DFT results

## orthorhombic potassium zirconium sulfide K2ZrS4 (space group Pbca)
r²SCAN+rVV10 results
rate of change of the band gap with pressure: -27.7 meV/GPa
calculated dE_g/d ln V: 0.69 eV
calculated volume deformation potential of the minimum direct band gap: 0.52 eV
bulk modulus (K): 24.8 GPa

## orthorhombic trigallium heptachloride (space group Pna2_1)
r²SCAN+rVV10 results
rate of change of the band gap with pressure: -69.5 meV/GPa
calculated dE_g/d ln V: 0.81 eV
calculated volume deformation potential of the minimum direct band gap: 0.75 eV
bulk modulus (K): 11.7 GPa